Calculated properties

DFT (PBEsol) predicts that ScMoB2 (space group Amm2) has a softest optical mode frequency at q = 0 (negative if unstable) of 263.0 1/cm.
DFT (PBEsol) predicts that Ti4CoGe3 (space group I4/mcm) has a softest optical mode frequency at q = 0 (negative if unstable) of 87.11 1/cm.
MACE-MPA-0 (machine-learned potential) predicts that Y₂NiIn (space group P4/mmm, no. 123) has a softest optical mode frequency at q = 0 (negative if unstable) of 80.13 1/cm.
PET-OMat-S (machine-learned potential) predicts that MgSc₄Ag (space group P4/mmm, no. 123) has a softest optical mode frequency at q = 0 (negative if unstable) of 86.88 1/cm.
MACE-MPA-0 (machine-learned potential) predicts that Fe₄CoSi (space group P4/mmm, no. 123) has a softest optical mode frequency at q = 0 (negative if unstable) of 145.3 1/cm.
DFT (PBEsol) gives FeCoPtNi (space group R3m, no. 160) a softest optical mode frequency at q = 0 (negative if unstable) of 27.93 1/cm.
DFT (PBEsol) gives YHfNi2Al4 (space group Amm2) a softest optical mode frequency at q = 0 (negative if unstable) of 113.2 1/cm.
SevenNet-0 (machine-learned potential) gives BaCaPb (space group P4/nmm, no. 129) (remark: doubtful: it relaxed to a cell whose proportions differ from the given one's by over 8%) a softest optical mode frequency at q = 0 (negative if unstable) of 39.37 1/cm.
PET-OMat-S (machine-learned potential) gives SrGaAlSe₄ (space group P4/nbm, no. 125) a softest optical mode frequency at q = 0 (negative if unstable) of 44.61 1/cm.
CHGNet 0.3.0 (machine-learned potential) predicts that W₂TiVO₈ (space group Imm2, no. 44) (remark: doubtful: it relaxed to a cell whose proportions differ from the given one's by over 8%) has a softest optical mode frequency at q = 0 (negative if unstable) of -50.24 1/cm.
PET-MAD-S 1.6 (machine-learned potential) gives ScAuZnAl (space group F4̄3m, no. 216) a softest optical mode frequency at q = 0 (negative if unstable) of 95.36 1/cm.
DFT (PBEsol) gives WSnF₅ (space group C2/c, no. 15) a softest optical mode frequency at q = 0 (negative if unstable) of -93.36 1/cm.
Stillinger-Weber (force field) gives CdZn₂STe₂ (space group P3m1, no. 156) a softest optical mode frequency at q = 0 (negative if unstable) of 53.87 1/cm.
MACE-MPA-0 (machine-learned potential) gives PtCu₂Al (space group F4̄3m, no. 216) a softest optical mode frequency at q = 0 (negative if unstable) of 113.1 1/cm.
DFT (PBEsol) gives CoAg3Cu2 (space group P3m1) a softest optical mode frequency at q = 0 (negative if unstable) of 44.68 1/cm.
DFT (PBEsol) gives In₂BSb₃ (space group I4̄m2, no. 119) a softest optical mode frequency at q = 0 (negative if unstable) of 30.37 1/cm.
DFT (PBEsol) predicts that Sc₅Co₄Pd (space group P4/mmm, no. 123) has a softest optical mode frequency at q = 0 (negative if unstable) of 57.75 1/cm.
DFT (PBEsol) predicts that Cu₂AlTeSe₂ (space group Cmc2₁, no. 36) has a softest optical mode frequency at q = 0 (negative if unstable) of 48.64 1/cm.
DFT (PBEsol) predicts that WMoCr (space group P4/nmm, no. 129) has a softest optical mode frequency at q = 0 (negative if unstable) of 87.96 1/cm.
PET-MAD-S 1.6 (machine-learned potential) gives Ba₂ZnNAs (space group P2₁/m, no. 11) a softest optical mode frequency at q = 0 (negative if unstable) of 58.20 1/cm.
DFT (PBEsol) gives CaMgAu2 (space group R-3m) a softest optical mode frequency at q = 0 (negative if unstable) of 64.41 1/cm.
PET-MAD-S 1.6 (machine-learned potential) predicts that ordered Sr₀.₅Ca₁.₅Zn (space group P4mm, no. 99) has a softest optical mode frequency at q = 0 (negative if unstable) of 46.49 1/cm.
MEAM (force field) gives V₅Co₈ (space group R3̄m, no. 166) a softest optical mode frequency at q = 0 (negative if unstable) of 107.0 1/cm.
SevenNet-l3i5 (machine-learned potential) predicts that Hf₃RhCo₂ (space group Cmmm, no. 65) has a softest optical mode frequency at q = 0 (negative if unstable) of -47.16 1/cm.
PET-OMat-S (machine-learned potential) predicts that Ti₃ZnAl₂ (space group P4/mmm, no. 123) has a softest optical mode frequency at q = 0 (negative if unstable) of 116.1 1/cm.
DFT (PBEsol) predicts that TaNb2As (space group I-4) has a softest optical mode frequency at q = 0 (negative if unstable) of 69.82 1/cm.
DFT (PBEsol) predicts that HfTeH₂ (space group R3m, no. 160) has a softest optical mode frequency at q = 0 (negative if unstable) of 138.0 1/cm.
MACE-MPA-0+D3(BJ) (machine-learned potential) predicts that InAl₂NP₂ (space group I4̄m2, no. 119) has a softest optical mode frequency at q = 0 (negative if unstable) of 75.03 1/cm.
DFT (PBEsol) predicts that MgZnSe2 (space group Pna21) has a softest optical mode frequency at q = 0 (negative if unstable) of 50.43 1/cm.
DFT (PBEsol) predicts that V7Rh (space group I4/mmm) has a softest optical mode frequency at q = 0 (negative if unstable) of 161.3 1/cm.
PET-OMAD-S (machine-learned potential) gives CaCu₂Al₂ (space group P4/nmm, no. 129) a softest optical mode frequency at q = 0 (negative if unstable) of 49.48 1/cm.
SevenNet-l3i5 (machine-learned potential) predicts that V₂CGe (space group R3m, no. 160) has a softest optical mode frequency at q = 0 (negative if unstable) of 97.51 1/cm.